First-principles data

According to HISS, V_O+NH near the interface of amorphous HfO<sub>2</sub> on amorphous In<sub>2</sub>O<sub>3</sub> (at a depth of 0.0 Å in amorphous HfO<sub>2</sub> from interface 1) (remark: one site in one model; a lower state of another sort isn't counted; a lower structure may be missing; the passivant doesn't stay bonded at the defect; the defect moves or rebonds away from this site; includes a wider rearrangement of the stack; its depth differs with its charge; not checked against measurements) has a BE w.r.t. free NH radical (E<sub>F</sub> at amorphous In<sub>2</sub>O<sub>3</sub> VB maximum, positive = bound) of 9.68 eV.
According to ωB97X-D3(BJ), an intermediate in the gas-phase formation of WH<sub>2</sub>F<sub>4</sub> and BH<sub>2</sub>F from WHF<sub>5</sub> and BH<sub>3</sub> via ligand exchange (singlet state, old and new bonds both present) has a B–F distance (bond formed in the reaction) of 1.48 Å and a bond order (Mayer) of the B–F bond formed on going from reactants to products of 0.68.
According to HSE06 on r2SCAN geometries, an O atom (bonded to 3 In and 1 Ga; 3.39 Å from the defect) at interstitial H (charge +1; as a hydroxyl; nearest metals Ga at 2.3 Å, Ga at 2.6 Å, In at 2.7 Å, Zn at 3.2 Å and In at 3.2 Å) in amorphous In-Ga-Zn oxide (In:Ga:Zn = 4:1:1) (remark: such values missed their lab check; a learned potential made the glass) has a C_Q(¹⁷O) of -2.21 MHz.
At the rev-vdW-DF2 level, solid Bi(C15H39N4Si3) (C15H39N4Si3 has SMILES C[Si](C)(C)[N-]CCN(CC[N-][Si](C)(C)C)CC[N-][Si](C)(C)C) (2 formula units per primitive cell of the R-3 molecular crystal) shows an average bismuth–nitrogen bond length of 2.221 Å, a shortest intermolecular d(H···H) of 2.27 Å, a shortest intermolecular C···H distance of 3.00 Å and a shortest intermolecular d(C···C) of 3.66 Å.
According to r2SCAN molecular dynamics, the recoil ejection of Cl from the surface of initially bare Ge(100), with buckled dimers (p(2×2)), then modified (added Cl: 12.5 per nm²) (kick along the outward normal to the Cl atom, which has 1 Cl-Ge bond to the surface and is outermost, 1.28 nm² cell at 0 K, one trajectory after a recoil of 4.793 eV) has an elevation of Cl relative to its starting height at an elapsed time of 10.25 fs of 0.51 Å, an elevation of Cl relative to its starting height at an elapsed time of 22.34 fs of 1.04 Å, an elevation of Cl relative to its starting height at an elapsed time of 36.59 fs of 1.56 Å, an elevation of Cl relative to its starting height at an elapsed time of 53.71 fs of 2.06 Å, an elevation of Cl relative to its starting height at an elapsed time of 73.73 fs of 2.54 Å and an elevation of Cl relative to its starting height at an elapsed time of 100.05 fs of 3.08 Å.
According to harmonic transition-state theory on optB88-vdW//rev-vdW-DF2, the reaction CH3OH* → CH3O* + H* on Mo(321) precovered with 3.0 (CH3)3CN per nm² (1.67 nm² cell) (remark: the same calculation in rev-vdW-DF2 missed its lab check on clean surfaces' barriers; the layer has a lower arrangement that the search missed; the search may have missed a lower arrangement of the layer; any barrier to entering the layer is left out) has a log10 of the reactive sticking coefficient at 300 °C, neglecting site blocking by the layer of 0.0.
According to HSE06 ΔSCF on r2SCAN+rVV10 geometries, a surface O atom (bonded to 3 La, and to Al of the adsorbate; 0.3 Å below the adsorbate-free surface's top heavy atom) beside the adsorbed product of the step O-H* + AlMe3 → O-AlMe2* + CH4 on hexagonal La<sub>2</sub>O<sub>3</sub>(0001) hydroxylated to 10.0 OH groups/nm² (adsorbate coverage of 0.83 per nm²) (remark: its lab check passed, but had no case like this; one of several forms of this termination; the surface is metastable, as it has a lower form; the substrate's O line converged slowly; the product may have lower forms; a little less sure, as it converged slowly) has an O 1s chemical shift referenced to the substrate's own O 1s line of 0.50 eV.
At the HSE level, Mo on Si's site in 3C-SiC in F-43m (3C polytype, charge +1, spin 1/2, about D2d symmetry, nucleus: Si with 4 C at 1.88 to 1.89 Å, 5.34 Å from the atom with the most spin, mean of 8 alike) shows a net spin within the atom's Voronoi cell of 0.000 electrons.
At the HSE06-D3(BJ)//r2SCAN+rVV10 with a CCSD(T) cluster correction level, the etch step (*O)SiF3 + HCOOH(g) → *OH + SiF3(OCHO)(g) (HCOOH breaking the last Si-O back bond; once the site has reacted with 2 HF) on (101)-oriented α-cristobalite SiO<sub>2</sub> with 4.9 single surface silanol groups per square nanometer (simulation box with 1.63 nm² in-plane area) (remark: r2SCAN+rVV10 missed its lab check on barriers; a higher saddle may lie on the way; the saddle covers only a later part of the step; the saddle covers only part of the step; the saddle may be that of another motion) shows a ΔE‡_rev (adsorbed products → TS) of 0.52 eV.
According to r2SCAN + one-dimensional multiphonon theory with HSE06 coupling, N<sub>O</sub> in bixbyite In<sub>2</sub>O<sub>3</sub> in Ia-3, #206 (total magnetic moment 1 μB for q = +2 and 0 μB for q = +1) (remark: one charge is never the lowest (negative U); the host also self-traps holes; the repulsion is overstated; depends on where the coupling is taken; such values missed their lab check badly, and real capture can be far faster) has a direct multiphonon-emission cross section for valence-band hole capture at 300 K, q = +1 of 4e-21 cm².
According to ωB97M-V//r2SCAN+rVV10, the reaction O-H* + Mn(EtCp)2 → O-Mn(EtCp)* + EtCpH (first ligand exchange) on hydroxylated monoclinic HfO2(-111), with 2.3 terminal OH and 2.3 bridging OH per nm² (1.31 nm² cell) (remark: not checked against measurements) has a desorption energy of the volatile product of 0.56 eV.
According to r2SCAN with a full core hole, an O atom (neighbours Zn at 1.94 Å (which has 3 O), Zn at 1.97 Å (3 O), Zn at 2.01 Å (4 O), Zn at 2.06 Å (4 O); 3.24 Å from the defect) at an O vacancy (charge 0; the missing O was bonded to 2 In and 2 Zn; nearest metals In at 1.3 Å, Zn at 2.1 Å, In at 2.4 Å, Zn at 3.1 Å and Zn at 3.1 Å) in non-crystalline In–Ga–Zn oxide with [In]:[Ga]:[Zn] = 2:1:3 (broadened by 1 eV, energy scale aligned to the experimental peak of ZnO) (remark: such values missed their lab check; a learned potential made the glass) has an O K-edge absorption onset at a cross section of 0.25 Mb of 531.97 eV, a spectral centroid E<sub>c</sub> of the oxygen K-edge absorption in the range 528 to 548 eV of 538.36 eV, an oxygen K-edge absorption peak energy (1st of 4 peaks) of 533.3 eV, an O K-edge NEXAFS peak energy (2nd peak out of 4) of 535.3 eV, an energy of the 3rd of 4 absorption maxima at the oxygen K edge of 537.1 eV and an O K-edge XAS peak position (4th of 4 peaks) of 541.9 eV.